DFT results

formula & space group & method & remark & result \\
\hline
Mo3Ge4Si2 & C222 & LDA & doubtful: it includes the strain energy of another functional's geometry & formation energy -0.27 eV atom⁻¹ \\
Zn8SeTe7 & P-42m & PET-MAD-S 1.6 (machine-learned potential) & - & C44 32.75 GPa; Poisson's ratio ν_H in the Hill approximation 0.285; longitudinal wave velocity of the polycrystalline aggregate 3.801 km/s; shear sound speed (polycrystalline) 2.084 km/s; θ_D from elastic constants 228.5 K \\